the reaction SiF3CH3* → CH3* + SiF3* on Ni-terminated δ-Ni2Si(100) (axes b < a < c) by r2SCAN+rVV10//rev-vdW-DF2 (remark: the same calculation in rev-vdW-DF2 missed its lab check) → activation barrier from the adsorbed reactant 0.65 eV, energy of the transition state relative to the gas-phase reactant 0.04 eV
gaseous LaCp, name: (cyclopentadienyl)lanthanum by r2SCAN-D4//ωB97X-D3(BJ) (remark: not checked against measurements) → anion vertical detachment energy 0.60 eV
tantalum carbide (TaC) (Fm3̄m, no. 225), silicon impurity atoms dissolved, rich limits set by the pure elements or spontaneous vacancies, ignoring other compounds by DFT (r2SCAN) (remark: not checked against measurements) → equilibrium activation energy of diffusion as an interstitial, from its most stable site (Ta-rich) 7.74 eV, equilibrium activation energy of diffusion as an interstitial, from its most stable site (C-rich) 8.37 eV
interstitial O at the asymmetric 48.9° grain boundary (1 -4 0)/(-10 -2 7) (Σ51) in bcc Mo, site ranked 63 of 121 from the most stable by a learned potential, 0.81 solute atoms per nm² by PBEsol + Landauer transport (remark: the same calculation in r2SCAN missed its lab check on pure metals' clean boundaries) → specific resistance added to the clean boundary's 0.024 fΩ m², specific resistance 1.01 fΩ m², mean electron reflection probability (incident from the (1 -4 0) grain) 56.8 %, mean electron reflection probability (incident from the (-10 -2 7) grain) 54.6 %, Landauer conductance per area 0.5544 ×10¹⁵ S/m²
an adlayer of atomic C on Al-terminated θ-CuAl2(001), 1.46 nm² cell by r2SCAN+rVV10//rev-vdW-DF2 (remark: not checked against measurements; lies above a mixture of thinner and denser layers in rev-vdW-DF2) → mean formation energy per adsorbate (2.7 per nm², against CH4(g) and H2(g)) 2.20 eV
O solute at the Rh Σ5(310)[001] STGB (fcc), interstitial, 4.38 solute atoms per nm² by LAK + Landauer transport (remark: the same calculation in r2SCAN missed its lab check on pure metals' clean boundaries; the solute changed the boundary's structure; the functionals differ widely on the added resistance; may not be converged) → specific resistance added to the clean boundary's 0.060 fΩ m², specific resistance 0.563 fΩ m², mean electron reflection probability 57.3 %, Landauer conductance per area 1.018 ×10¹⁵ S/m²
the gas-phase ion-pair formation e⁻ + GaMe2(NH3) → GaMe2⁻ + NH3⁺ + e⁻ by B2GP-PLYP-D3(BJ)//ωB97X-D3(BJ) (remark: not checked against measurements) → thermochemical threshold energy at 0 K 9.67 eV
the reaction CCHCHCHO* → CCHCHCO* + H* on Ru(10-11) by rev-vdW-DF2 (remark: this method missed its lab check) → activation barrier from the adsorbed reactant 0.31 eV
RuCpEt(CO)2 adsorbed on dried amorphous SiO2, with strained, exposed Si and 1.4 free OH per nm², coverage 0.69 per nm², intact by RPBE-D3//r2SCAN+rVV10 (remark: the same calculation in r2SCAN+rVV10 missed its lab check; one small patch, and a learned potential made the glass; the surface is metastable, as it has a lower form) → adsorption energy (negative if bound) -0.85 eV
regular Ga-O bond near the a-HfO₂/a-InGa₃Zn₂O₈ interface, 2.2 Å into the amorphous InGa3Zn2O8 from interface 1, total charge 0, reaction: Ga-O + HF → Ga-F + H-O by DFT (r2SCAN) (remark: one path at one site in one model; the bonds that change differ from those named; an end point may not be fully relaxed; more than one step, with one saddle converged; the path dips below its start; not checked against measurements) → forward barrier 0.80 eV
gaseous GaH3(py), name: trihydrido(pyridine)gallium by ωB97M-V without VV10//ωB97X-D3(BJ) → dipole moment 6.66 D
individual F atom on the (111) surface of Al by RPBE (remark: not checked against measurements) → adsorption energy from the free atom (negative if bound) -4.950 eV